Within GGA-PBE, NbBi in I41md (+1.6% biaxial strain in the (001) plane) is found to have a lattice constant a of 3.916 Å, a unit cell dimension c of 12.32 Å, a density ρ of 10.61 g/cm³, an avg. NN distance rNN of 2.905 Å, a distance from niobium to the closest atom in its first coordination shell of 2.905 Å and a longest Nb–neighbour distance in the first coordination sphere of 2.923 Å.
Within GGA-PBE, ZrCoH₃ in Cmcm (+1.5% (001) biaxial strain) is found to have a V/N of 8.0 A^3/atom.
As measured, GaP (F-43m) has a smallest direct gap of 2.88 eV (0 K, optical absorption). Within GW (G0W0@PBE), zinc-blende GaP in F4̄3m is found to have a calculated Eg^dir of 2.659 eV.
Within MACE-MPA-0 (machine-learned potential), PdCd₂Al in Pm is found to have a min. optical phonon freq. at Γ (imag. as negative) of 45.80 cm⁻¹.